r2SCAN+rVV10 gives a Zr atom (in C4H12N2Zr; bonded to 2 N, and to 4 O of the surface) of the adsorbed product of the step O-H* + O-Zr(NMe2)3* → (O)2Zr(NMe2)2* + HNMe2 (earlier: Zr(NMe2)4 binds at O-H and loses NMe2 as HNMe2) on monoclinic ZrO2(-111) hydroxylated to 4.5 bridged OH groups/nm² (adsorbed at a surface density of 0.75 × 10¹⁴ per cm²) (remark: the product may have lower forms) a shortest Zr–N bond of 2.07 Å, a longest Zr–N bond length of 2.24 Å, a minimum Zr–O bond distance to the substrate of 1.92 Å, a max. Zr-O bond length (adsorbate-substrate) of 2.50 Å and a height relative to the topmost heavy atom of the surface before adsorption of 0.7 Å. r2SCAN+rVV10 gives a Zr atom (in C6H17N3Zr; bonded to 3 N, and to 2 O of the surface) of the adsorbed product of the step O-Zr(NMe2)3* + H → O-Zr(NMe2)2(NMeCH2)* + H2 (earlier: Zr(NMe2)4 binds at O-H and loses NMe2 as HNMe2) on α-cristobalite SiO2(101) slab with single (Q3) silanols at a coverage of 4.9 nm⁻² (adsorbed at a surface density of 0.61 × 10¹⁴ per cm²) (remark: the product may have lower forms) a shortest Zr–N bond of 2.04 Å, a longest Zr–N bond length of 2.15 Å, a minimum Zr–O bond distance to the substrate of 2.01 Å, a max. Zr-O bond length (adsorbate-substrate) of 2.53 Å and a height relative to the topmost heavy atom of the surface before adsorption of 1.3 Å. r2SCAN+rVV10 gives a Zr atom (in C6H18N3Zr; bonded to 3 N, and to O of the surface) of the adsorbed product of the step O-H* + Zr(NMe2)4 → O-Zr(NMe2)3* + HNMe2 on (2×1)-reconstructed Ge(100) surface with one Ge–OH and one Ge–H per dimer, all Ge–OH on the same side of the row (adsorbed at a surface density of 0.78 × 10¹⁴ per cm²) (remark: the product may have lower forms) a shortest Zr–N bond of 2.04 Å, a longest Zr–N bond length of 2.10 Å, a bond length between adsorbate Zr and surface O of 1.96 Å and a height relative to the topmost heavy atom of the surface before adsorption of 1.8 Å. r2SCAN+rVV10 predicts that a Zr atom (bonded to 3 N and 5 C, and to As of the surface) of intact adsorbed ZrCp(NMe2)3 on clean GaAs(110) (adsorbed at a surface density of 0.74 × 10¹⁴ per cm²) has a shortest Zr–N bond of 2.03 Å, a longest Zr–N bond length of 2.38 Å, a shortest Zr–C bond of 2.52 Å, a longest Zr–C bond length of 2.57 Å, a bond length between adsorbate Zr and surface As of 3.26 Å and a height relative to the topmost heavy atom of the surface before adsorption of 3.0 Å.